Calculated properties

| Formula | Symmetry | System | Theory | Result |
|---|---|---|---|---|
| orthorhombic AuKTe | Cmcm, No. 63 | temperature: 600, doping: 20 | r2SCAN | electron m*<sub>cond</sub> at n = 10²⁰ cm⁻³ and 600 K 0.36 m₀; complexity factor (n-type, 10²⁰ carriers/cm³, 600 K) 2.3; n-type PF_max (best axis, 600 K, τ = 10 fs) 44.0 μW/(cm K²); conductivity effective mass at a hole concentration of 10²⁰ cm⁻³ and 600 K 0.48 m₀; complexity factor (p-type, 10²⁰ carriers/cm³, 600 K) 2.2; maximum p-type power factor along the best axis at 600 K (τ = 10 fs) 74.8 μW/(cm K²) |
| orthorhombic BCa<sub>3</sub>N<sub>4</sub> | Pmmm, No. 47 | - | PBEsol | density ρ 2.71 g cm⁻³; density of states at the Fermi level 0.31 per eV per atom |
| tetragonal LaPRuSi<sub>2</sub> | I4mm, No. 107 | - | r2SCAN | density ρ 6.06 g cm⁻³; ΔE vs. competing phases 187 meV per atom; cohesive energy E<sub>c</sub> 5.47 eV atom⁻¹; density of states at the Fermi level 0.25 per eV per atom |
| cubic Ba<sub>4</sub>Cd<sub>3</sub>Pt | Im-3m, No. 229 | - | r²SCAN+rVV10 | width of the spectral range with hyperbolic behavior 0.00 eV; chroma √(a*² + b*²) 11; CIELAB L* 72; CIELAB red–green component -10; yellowness (b*) -5; plasma energy (minimum over polarisation directions) 4.25 eV |